Simulation summary

Calculations on neutral V_O in double perovskite Ba₂LuNbO₆ (simulation box of 30 atoms) with DFT (PBE) yield an average outward displacement of the defect's nearest neighbors of 0.026 Å and a displacement d_max of the most displaced host atom of 0.124 Å.
Calculations on neutral Se_Te in hexagonal MoSeTe [P6̄m2] (-0.75% biaxial strain in the (0001) plane, 24-atom supercell) with rev-vdW-DF2 yield an average outward displacement of the defect's nearest neighbors of -0.033 Å and a displacement d_max of the most displaced host atom of 0.033 Å.
With DFT (r2SCAN), we obtain for neutral V_F in perovskite potassium trifluoronickelate (simulation box of 40 atoms) an average outward displacement of the defect's nearest neighbors of -0.047 Å and a displacement d_max of the most displaced host atom of 0.087 Å.
With DFT (PBE), we obtain for a neutral Cu-on-P antisite in Cu3P [P-3c1] (24-atom cell) an average outward displacement of the defect's nearest neighbors of 0.033 Å and a displacement d_max of the most displaced host atom of 0.518 Å.